Computed values

Q: What does BEEF-vdW on rescaled rev-vdW-DF2 geometries give for N-substituted tetragonal MoSi<sub>2</sub>(112) (Si-terminated, one Si → N, site depth 0.5 Å) (N relaxes off the site) (remark: the same calculation in rev-vdW-DF2 missed its lab check on pure metals; metastable, as a structure with a displaced host atom lies over 1 eV lower)?
A: The E<sub>subst</sub> for N replacing Si, with μ(N) = E(NH<sub>3</sub>, gas) − (3/2)E(H<sub>2</sub>, gas) and μ(Si) = E(solid Si) per atom is 2.16 eV and the impurity segregation energy, E(this site) − E(same site type 4.4 Å deep) is -1.95 eV.

Task: estimate the rev-vdW-DF2 result for C substituting for one Mo atom at a depth of 4.4 Å in Mo(110) (C relaxes off the site) (remark: this method missed its lab check on pure metals).
Answer: substitutional incorporation energy (C supplied by gaseous CH<sub>4</sub> minus 2 H<sub>2</sub>, displaced Mo going to crystalline Mo) 3.62 eV

Q: What does r²SCAN+rVV10 on rescaled rev-vdW-DF2 geometries give for carbon replacing one silicon atom 4.6 Å beneath the C54-phase TiSi<sub>2</sub>(131) surface terminated by silicon and titanium (axes a < b < c, C relaxes off the site) (remark: the same calculation in rev-vdW-DF2 missed its lab check on pure metals)?
A: The substitutional incorporation energy (C supplied by gaseous CH<sub>4</sub> minus 2 H<sub>2</sub>, displaced Si going to crystalline Si) is 4.25 eV.

Task: estimate the RPBE on rescaled rev-vdW-DF2 geometries result for Br substituting for one Si atom at a depth of 3.0 Å in Co/Si-terminated CoSi(100) (remark: the same calculation in rev-vdW-DF2 missed its lab check on pure metals; the clean slab may be magnetic).
Answer: substitution energy of Br for Si (Br referenced to gas-phase HBr minus ½ H<sub>2</sub>, Si to solid Si) 5.36 eV

Task: estimate the r²SCAN+rVV10 on rescaled rev-vdW-DF2 geometries result for B in place of one Si atom 1.4 Å below the Si-terminated MnP-type RhSi(011) surface (axes b < a < c) (remark: the same calculation in rev-vdW-DF2 missed its lab check on pure metals).
Answer: E<sub>subst</sub> for B replacing Si, with μ(B) = E(BH<sub>3</sub>, gas) − (3/2)E(H<sub>2</sub>, gas) and μ(Si) = E(solid Si) per atom 0.80 eV and impurity segregation energy, E(this site) − E(same site type 4.2 Å deep) -0.14 eV

Q: What does BEEF-vdW on rescaled rev-vdW-DF2 geometries give for substitutional Al on the Si site 3.5 Å below the Ni-terminated δ-Ni<sub>2</sub>Si(100) surface (axes b < a < c) (remark: the same calculation in rev-vdW-DF2 missed its lab check on pure metals; the clean slab may be magnetic)?
A: The substitution energy of Al for Si relative to bulk Al and bulk Si is 0.08 eV.

Task: estimate the r²SCAN+rVV10 on rescaled rev-vdW-DF2 geometries result for Pt in place of one Ru atom 0.2 Å below the Ru/Si-terminated CsCl-type RuSi(110) surface (remark: the same calculation in rev-vdW-DF2 missed its lab check on pure metals).
Answer: substitution energy of Pt for Ru relative to bulk Pt and bulk Ru -0.21 eV and impurity segregation energy, E(this site) − E(same site type 4.2 Å deep) -1.12 eV

Task: estimate the RPBE on rescaled rev-vdW-DF2 geometries result for substitutional Ga at the Ru site 4.3 Å below the Al-terminated RuAl(100) surface (remark: the same calculation in rev-vdW-DF2 missed its lab check on pure metals).
Answer: E<sub>subst</sub> for Ga replacing Ru, with μ(Ga) = E(GaH<sub>3</sub>, gas) − (3/2)E(H<sub>2</sub>, gas) and μ(Ru) = E(solid Ru) per atom -0.69 eV

Task: estimate the RPBE on rescaled rev-vdW-DF2 geometries result for one Sb dopant at a first-layer Pd lattice site of the Pd(111) slab (remark: the same calculation in rev-vdW-DF2 missed its lab check on pure metals).
Answer: E<sub>subst</sub> for Sb replacing Pd, with μ(Sb) = E(SbH<sub>3</sub>, gas) − (3/2)E(H<sub>2</sub>, gas) and μ(Pd) = E(solid Pd) per atom -3.41 eV and impurity segregation energy, E(this site) − E(same site type 4.5 Å deep) -0.48 eV

Task: estimate the RPBE on rescaled rev-vdW-DF2 geometries result for a single Zn_Si defect 0.4 Å beneath the Si-terminated NbSi<sub>2</sub>(10-12) surface (remark: the same calculation in rev-vdW-DF2 missed its lab check on pure metals).
Answer: substitution energy of Zn for Si relative to bulk Zn and bulk Si 0.66 eV and impurity segregation energy, E(this site) − E(same site type 4.1 Å deep) -0.50 eV

Task: estimate the RPBE on rescaled rev-vdW-DF2 geometries result for As substituting for one W atom at a depth of 3.1 Å in W(100) (remark: the same calculation in rev-vdW-DF2 missed its lab check on pure metals).
Answer: E<sub>subst</sub> for As replacing W, with μ(As) = E(AsH<sub>3</sub>, gas) − (3/2)E(H<sub>2</sub>, gas) and μ(W) = E(solid W) per atom 1.28 eV and impurity segregation energy, E(this site) − E(same site type 4.6 Å deep) -0.54 eV

Q: What does RPBE on rescaled rev-vdW-DF2 geometries give for Br substituting for one Cu atom at a depth of 3.6 Å in Cu(100) (remark: the same calculation in rev-vdW-DF2 missed its lab check on pure metals)?
A: The substitution energy of Br for Cu (Br referenced to gas-phase HBr minus ½ H<sub>2</sub>, Cu to solid Cu) is 2.66 eV and the impurity segregation energy, E(this site) − E(same site type 5.4 Å deep) is 0.10 eV.

Task: estimate the r²SCAN result for an Al atom occupying an Ta site in amorphous Ta<sub>4</sub>N (mean over sites) (remark: not checked against measurements; a learned potential made the glass).
Answer: E<sub>sub</sub> (vs. bulk Al and bulk Ta) 0.12 eV

Task: estimate the RPBE on rescaled rev-vdW-DF2 geometries result for P substituting for one Si atom at a depth of 2.5 Å in Ni/Si-terminated NiSi(111) (axes b < a < c) (remark: the same calculation in rev-vdW-DF2 missed its lab check on pure metals).
Answer: E<sub>subst</sub> for P replacing Si, with μ(P) = E(PH<sub>3</sub>, gas) − (3/2)E(H<sub>2</sub>, gas) and μ(Si) = E(solid Si) per atom 0.28 eV and impurity segregation energy, E(this site) − E(same site type 4.9 Å deep) -0.05 eV

Q: What does BEEF-vdW on rescaled rev-vdW-DF2 geometries give for substitutional Pt at the Mo site 0.6 Å below the Si-terminated Mo<sub>3</sub>Si(110) surface (remark: the same calculation in rev-vdW-DF2 missed its lab check on pure metals)?
A: The substitution energy of Pt for Mo relative to bulk Pt and bulk Mo is -0.31 eV and the impurity segregation energy, E(this site) − E(same site type 4.1 Å deep) is -1.44 eV.

Task: estimate the r²SCAN+rVV10 on rescaled rev-vdW-DF2 geometries result for Zn in place of one Nb atom 2.2 Å below the Nb(110) surface (remark: the same calculation in rev-vdW-DF2 missed its lab check on pure metals).
Answer: substitution energy of Zn for Nb relative to bulk Zn and bulk Nb 0.30 eV and impurity segregation energy, E(this site) − E(same site type 4.6 Å deep) 0.34 eV

Task: estimate the rev-vdW-DF2 result for B in place of one Al atom 4.9 Å below the Al/Sc-terminated Al3Sc(111) surface (remark: this method missed its lab check on pure metals).
Answer: E<sub>subst</sub> for B replacing Al, with μ(B) = E(BH<sub>3</sub>, gas) − (3/2)E(H<sub>2</sub>, gas) and μ(Al) = E(solid Al) per atom 0.97 eV

Q: What does r²SCAN+rVV10 on rescaled rev-vdW-DF2 geometries give for Nb in place of one Ir atom in the top plane of the Ir(111) surface (remark: the same calculation in rev-vdW-DF2 missed its lab check on pure metals)?
A: The substitution energy of Nb for Ir relative to bulk Nb and bulk Ir is -2.06 eV and the impurity segregation energy, E(this site) − E(same site type 4.4 Å deep) is 0.17 eV.

Task: estimate the rev-vdW-DF2 result for B in place of one Al atom in the top plane of the Al-terminated θ-CuAl2(001) surface (B relaxes off the site) (remark: this method missed its lab check on pure metals).
Answer: E<sub>subst</sub> for B replacing Al, with μ(B) = E(BH<sub>3</sub>, gas) − (3/2)E(H<sub>2</sub>, gas) and μ(Al) = E(solid Al) per atom 0.25 eV

Q: What does r²SCAN+rVV10 on rescaled rev-vdW-DF2 geometries give for substitutional Ti at a top-layer Si site of the Si-terminated NiSi<sub>2</sub>(111) surface (Ti relaxes off the site) (remark: the same calculation in rev-vdW-DF2 missed its lab check on pure metals)?
A: The substitution energy of Ti for Si relative to bulk Ti and bulk Si is 0.11 eV and the impurity segregation energy, E(this site) − E(same site type 4.6 Å deep) is 0.59 eV.

Task: estimate the RPBE on rescaled rev-vdW-DF2 geometries result for Cl substituting for one Co atom at a depth of 3.8 Å in Co/Si-terminated CoSi<sub>2</sub>(110) (remark: the same calculation in rev-vdW-DF2 missed its lab check on pure metals).
Answer: energy to replace cobalt with chlorine, using ferromagnetic solid cobalt and gas-phase HCl minus ½ H<sub>2</sub> as reservoirs 4.25 eV

Task: estimate the RPBE on rescaled rev-vdW-DF2 geometries result for Cu in place of one Si atom 1.9 Å below the Si-terminated TaSi2(10-12) surface (remark: the same calculation in rev-vdW-DF2 missed its lab check on pure metals).
Answer: substitution energy of Cu for Si relative to bulk Cu and bulk Si 1.39 eV and impurity segregation energy, E(this site) − E(same site type 4.2 Å deep) 0.13 eV

Task: estimate the r²SCAN+rVV10 on rescaled rev-vdW-DF2 geometries result for W in place of one Al atom in the top plane of the Al-terminated γ-TiAl(110) surface (indices of the four-atom cell) (remark: the same calculation in rev-vdW-DF2 missed its lab check on pure metals; the slab may have a lower magnetic state).
Answer: substitution energy of W for Al relative to bulk W and bulk Al 2.23 eV and impurity segregation energy, E(this site) − E(same site type 5.5 Å deep) 1.13 eV

Task: estimate the rev-vdW-DF2 result for a single F_Si defect 3.1 Å beneath the Si-terminated PtSi(011) surface (axes b < a < c) (remark: this method missed its lab check on pure metals).
Answer: substitution energy of F for Si (F referenced to gas-phase HF minus ½ H<sub>2</sub>, Si to solid Si) 2.42 eV and impurity segregation energy, E(this site) − E(same site type 5.1 Å deep) 0.01 eV